First-principles data

At the r2SCAN+D4 level, rhombohedral CaCd$_{2}$ZnTe$_{4}$ [R3m, No. 160] shows a one-third of the trace of the high-frequency dielectric tensor of 6.569 and a long-wavelength refractive index n$_{∞}$ averaged over polarisation directions of 2.563.